Simulation summary

[PET-MAD-S 1.6 (machine-learned potential)] Sn7S6Se (space group R-3): frequency of the lowest Γ-point optical mode (negative values denote imaginary frequencies) = -52.54 cm-1
[DFT-r2SCAN] tetragonal Ni3Au4 (space group I4/mmm), +2.4% [100] uniaxial strain: net spin moment = 0.17 μ_B/atom
[SCAN0] tetragonal HfTe (space group I41md): cell volume per atom = 22.6 Å³/atom
[PBEsol+DMFT] monoclinic TiAsSe4 (space group P2/m): largest long-lived d-shell local moment in the paramagnetic state = 0.061 μ_B, maximum equal-time d-shell moment = 1.480 μ_B, ratio of the quasiparticle effective mass to the band mass = 1.034
[DFT-PBEsol] tetragonal Hf2GeSiO8 (space group P-4m2), biaxially strained by +1.5% in the (001) plane, cell otherwise fixed: me* = 0.58 m_e
[DFT-r2SCAN] BaCaGeS4 (space group P21/m): me* = 0.85 m_e
[r²SCAN+rVV10] HfPd2Se6 (space group C2/m), -2% biaxial strain in the (010) plane: cell volume per atom = 22.5 Å³/atom
[DFT-r2SCAN] MgLaLuO4 (space group Aem2), at 2 GPa: me* = 1.21 m_e
[DFT-r2SCAN] rhombohedral Na2CdSnCl6 (space group R3): elastic constant C33 = 40.22 GPa, elastic constant C44 = 12.75 GPa, ν_VRH = 0.351, longitudinal acoustic velocity (polycrystalline average) = 3.719 km s⁻¹, transverse elastic wave velocity in the polycrystal = 1.784 km s⁻¹, Debye temperature from elastic constants = 201.2 K
[HSE06+D3] monoclinic GeF4 (space group C2/c), biaxially strained by +3% in the (010) plane, cell otherwise fixed: me* = 0.75 m_e
[EAM (force field)] orthorhombic Zr3Fe2Cu (space group Cmmm), ε_biax = +1% in the (001) plane: energy relative to the unstrained structure = 1.235 meV per atom, average in-plane normal stress (+ tensile, − compressive) = 1.230 GPa
[r²SCAN+D3(BJ)] LaHBrI (space group P-3m1): ρ = 5.202 g cm⁻³, avg. NN distance rNN = 2.777 Å, lattice parameter a = 4.158 Å, cell length c = 14.78 Å, La-site bond length averaged over the 3 nearest neighbours = 2.401 Å
[HSE06+D3] cubic CS2 (space group Pa-3), at p = 2 GPa: cell volume per atom = 23.5 Å³/atom
[PET-OMat-S (machine-learned potential)] orthorhombic VWB2 (space group Amm2) (remark: without LO-TO splitting): highest Γ-point phonon frequency = 696 cm-1
[DFT-PBEsol] monoclinic Pb2LaNbO6 (space group C2/m): hole effective mass mh* harmonically averaged over directions = 0.819 m_e, Hill shear modulus = 35.65 GPa, E_Hill = 95.74 GPa, ν_VRH = 0.343, longitudinal acoustic velocity (polycrystalline average) = 4.292 km s⁻¹
[LAK] monoclinic Cd8SeS3Te4 (space group C2): me* = 0.13 m_e